| Compound | Symmetry | Case | Functional | Remark | Result |
|---|---|---|---|---|---|
| RbCuMnS2 | I-4m2, tetragonal | - | DFT (r2SCAN) | - | largest spin moment on one atom 4.268 μB |
| Y3AuZn2 | P-3m1 | - | vdW-DF3-opt2 | - | density of states within about 0.2 eV of the Fermi level 0.838 states/eV per atom |
| RbGeSbBr6 | P312, trigonal | neutral Li in an interstitial position, vs. pure elements, 27 atoms/cell | SevenNet-0 (machine-learned potential) | doubtful: the cell's symmetry or starting geometry may have kept it from a lower structure | formation energy -1.9 eV |
| Pd6SnTe2 | P-62m | (10-10) surface, 19.3 Å film | SOGGA | - | work function 4.6 eV |
| HfPtSi2 | Pmn21, orthorhombic | - | PET-OMat-S (machine-learned potential) | - | lowest optical phonon at the zone centre (negative if imaginary) 73.11 cm⁻¹ |
| MgCu2Zn4 | R-3m | (10-11) surface, 10.8 Å film | HISS | doubtful: it includes the strain energy of another functional's geometry | surface energy 1.0 J/m2 |
| ScGa2AlN4 | Pm, monoclinic | - | PET-MAD-S 1.6 (machine-learned potential) | - | shear modulus (Hill average) 85.00 GPa; Young's modulus (Hill average) 220.0 GPa; highest zone-centre vibration of the computed cell 723.4 cm⁻¹; Poisson's ratio (Hill average) 0.294; longitudinal speed of sound in a polycrystal 7.888 km/s; transverse speed of sound in a polycrystal 4.261 km/s |
| ScAgF4 | P21/c, monoclinic | - | DFT (r2SCAN) | - | volume 14 Å³/atom |
| sillimanite (Al2SiO5) | Pnma | Cu substituting for Al (6-fold site), 1 in 8 | hybrid DFT (HSE06) | - | substitution energy 7.7 eV |
| Hf2V3Rh | R-3m, rhombohedral | neutral Rh antisite on the vanadium site, supercell size: 24 atoms | DFT-PBEsol | - | density of states within about 0.4 eV of the Fermi level 0.919 states/eV per atom |
| cubic SnO2 | Pa-3, cubic | Mo atom occupying a Sn lattice site, 25% Mo doping | r²SCAN+SOC | - | net spin moment of the cell 1.996 μB; largest spin moment on one atom 1.707 μB; largest orbital moment on one atom, in size 0.147 μB |
| Rb2CdFCl3 | Immm, orthorhombic | - | hybrid DFT (HSE06) | - | calculated band gap 4.9 eV |